Task: estimate the WC result for AgCoFePb (space group F-43m, No. 216).
Answer: magnetic moment 1.08 μB/atom

Q: What does PBE give for CrTiN2 (space group P63/mmc) (on the lattice of CrMoN2)?
A: The magnetic moment is 0.44 μB/atom.

Q: What does PBE give for a sheet of Mn2PSbS6 (on the lattice of Mn2PAsS6)?
A: The magnetic moment is 0.40 μB/atom.

Task: estimate the PBE+U result for Fe6NiO8 (space group P-1, No. 2).
Answer: magnetic moment 0.00 μB/atom

Task: estimate the PBE result for MnFe4Pt2Ni3 (space group Pm) (+1% uniaxial strain along [010], other dimensions held).
Answer: magnetic moment 1.72 μB/atom

Task: estimate the r²SCAN result for Fe2MnNi5Pt4 (space group Pmm2, No. 25).
Answer: magnetic moment 1.28 μB/atom

Q: What does rVV10 give for O6Pb2RuTi (space group P4/mmm, No. 123)?
A: The magnetic moment is 0.10 μB/atom.

Task: estimate the PBE result for Pb2RuSnO6 (space group P4/mmm).
Answer: magnetic moment 0.15 μB/atom

Q: What does PBEsol give for Co3FeMnPd3 (space group P2/m, No. 10) (+4.5% biaxial strain in the (010) plane)?
A: The magnetic moment is 1.58 μB/atom.

Q: What does AM05 give for Mn4PdZn3 (space group Im-3m, No. 229)?
A: The magnetic moment is 0.00 μB/atom.

Task: estimate the WC result for CuFe4Ni2 (space group R-3m, No. 166).
Answer: magnetic moment 1.71 μB/atom

Task: estimate the LDA result for Co2Fe3Ni (space group P2/m, No. 10) (+2% biaxial strain in the (100) plane).
Answer: magnetic moment 2.06 μB/atom